Computed values

initially bare 4H-SiC(11-20), after adsorbing 3.7 H per nm², 1.07 nm² cell / r²SCAN+rVV10 (remark: from a provisional projection) / back-bond strength as mean ICOHP before modification, Si–C bonds that stay intact at surface Si bonding to 1 added H -8.46 eV / back-bond strength as mean ICOHP after modification, intact Si–C bonds of surface Si bonded to 1 added H -7.00 eV